HSE06 hybrid DFT predicts that tetragonal Ti₄NO (space group I4₁md, No. 109) (remark: doubtful: it includes the strain energy of another functional's geometry) has an enthalpy of formation of -1.64 eV per atom. OFR2 predicts that hexagonal Ti₂CSb (space group P6₃/mmc, No. 194) has an enthalpy of formation of -0.80 eV per atom. r2SCAN+SOC predicts that tetragonal Sr₄Rh₂Au₂CN (space group I4/mmm, No. 139) (remark: doubtful: it includes the strain energy of another functional's geometry) has an enthalpy of formation of -0.61 eV per atom. r2SCAN meta-GGA predicts that orthorhombic RbAlS₂ (space group Ama2, No. 40) has an enthalpy of formation of -1.51 eV per atom. optPBE-vdW gives CeAu2In (space group Fm-3m) an enthalpy of formation of -0.66 eV per atom. SevenNet-l3i5+D3(BJ) (machine-learned potential) predicts that triclinic ordered Cu₂Si₀.₂₅Ge₀.₇₅S₃ (space group P1, No. 1) has an enthalpy of formation of -0.37 eV per atom. revTPSS predicts that HfMo2Si2C5 (space group P3m1) (remark: doubtful: it includes the strain energy of another functional's geometry) has an enthalpy of formation of 0.07 eV per atom. vdW-DF3-opt2 predicts that monoclinic Y₄SnSbS₂ (space group P2/m, No. 10) has an enthalpy of formation of -1.57 eV per atom. HSE06 hybrid DFT predicts that monoclinic Y₄AsC₂Se (space group P2/m, No. 10) has an enthalpy of formation of -1.09 eV per atom. SevenNet-0 (machine-learned potential) gives Mn15Co (space group Cmmm) (remark: doubtful) an enthalpy of formation of -0.01 eV per atom. GAM predicts that triclinic PdInCl₆ (space group P1̄, No. 2) (remark: doubtful: it includes the strain energy of another functional's geometry) has an enthalpy of formation of -0.61 eV per atom. MACE-MPA-0 (machine-learned potential) gives orthorhombic Cr₄Mn₃Ru (space group Pmmm, No. 47) an enthalpy of formation of 0.09 eV per atom. DFT (PBEsol) gives tetragonal BaRu₂BiP (space group I4mm, No. 107) an enthalpy of formation of -0.54 eV per atom. HSE06 hybrid DFT gives Sb4N6Se (space group Pnnm) an enthalpy of formation of 0.99 eV per atom. HSE06 hybrid DFT gives hexagonal Mn₄GeC₂As (space group P6̄m2, No. 187) (remark: doubtful) an enthalpy of formation of 0.23 eV per atom. DFT (PBEsol) predicts that rhombohedral Rh₂Cu₃ (space group R3̄m, No. 166) has an enthalpy of formation of 0.05 eV per atom. DFT (PBEsol) predicts that Ca3Y3As2PS3 (space group Cm) has an enthalpy of formation of -1.83 eV per atom. r2SCAN meta-GGA gives rhombohedral Ga₃Al₂P₄Bi (space group R3m, No. 160) an enthalpy of formation of -0.42 eV per atom. DFT (PBEsol) predicts that triclinic Nb₂Ga₃ (space group P1̄, No. 2) (remark: doubtful: it relaxed to a cell whose proportions differ from the given one's by over 8%) has an enthalpy of formation of -0.29 eV per atom. DFT (PBEsol) gives tetragonal Mn₅Pt₄Au (space group P4/mmm, No. 123) (FM) an enthalpy of formation of -0.17 eV per atom. DFT (PBEsol) predicts that orthorhombic Y₂FeNiGe₄ (space group Amm2, No. 38) has an enthalpy of formation of -0.68 eV per atom. SevenNet-0 (machine-learned potential) predicts that rhombohedral CdIn₂SiO₆ (space group R3, No. 146) (R3 ordering, 38% unlike pairs) has an enthalpy of formation of -1.69 eV per atom. DFT-LDA predicts that rhombohedral CsSrCaO₆Br (space group R3, No. 146) (remark: doubtful: it includes the strain energy of another functional's geometry) has an enthalpy of formation of -1.77 eV per atom. DFT (PBEsol) predicts that trigonal ordered Cd₀.₇₅Zn₀.₂₅S₀.₂₅Se₀.₇₅ (space group P3m1, No. 156) has an enthalpy of formation of -0.56 eV per atom.